HSE06 predicts that CsSbSTe (space group R3m) has an atomic volume of 34.0 Å3/atom.